Computed values

ωB97X-D3(BJ) run on gaseous PtCl2(CO)2⁻, doublet, anion of: dicarbonyldichloroplatinum finished: largest C-Pt-Cl angle = 174 degrees, Cl-Pt-Cl angle = 92 degrees